Calculated properties

Compound  Space group  Case  Functional  Remark  Result
cubic TiN  Fm-3m, no. 225  kink in the [010]-oriented step on the (100) surface, bulk-terminated, derived from the (13 -1 3) vicinal with a kink separation of 6.3 Å and a terrace width of 9.1 Å, mean of two kink variants  DFT (PBEsol)  the same calculation in r2SCAN+rVV10 missed its lab check  kink energy 566 meV
Pt  Fm-3m  kink in the B step (close-packed, with a triangular microfacet) on the (111) surface, unreconstructed, from the vicinal (9 11 5) surface with kinks 6.9 Å apart and terraces 8.0 Å wide  RPBE on rescaled PBEsol geometries  the same calculation in r2SCAN+rVV10 missed its lab check  kink energy 262 meV; average thermal kink spacing estimated at 25 °C for non-interacting kinks 3700 nm; average thermal kink spacing estimated at 200 °C for non-interacting kinks 85 nm; average thermal kink spacing estimated at 400 °C for non-interacting kinks 13 nm